Within hybrid DFT (HSE06), a (001) film of Ca2PtAs2 (about 10 Å thick (on the ordered crystal's own axes)) is found to have a computed band gap of 0.0 eV.

Within HISS, Sc4RhAu2Ag [No. 166] is found to have a computed band gap of 0.0 eV.

Within OFR2, PtRhNiAl3 [No. 139] is found to have a computed band gap of 0.0 eV.

Within hybrid DFT (HSE06), Ta2Nb5Co6 [No. 166] is found to have a computed band gap of 0.0 eV.

Within DFT (PBEsol), the (100) surface of CaNiSb2 [P4/nmm] (6.5 Å film) is found to have a computed band gap of 0.0 eV.

a CsAlTe2(001) slab [No. 15] (film thickness 11.9 Å) was studied in sX-LDA, where its computed band gap equals 2.6 eV.

A 2D form of ordered Hf0.75Ti0.25S2 [No. 166] (2L) was studied in rVV10, where its computed band gap equals 0.7 eV.

MgAgCl3 [P21/m] was studied in HISS, where its computed band gap equals 5.0 eV.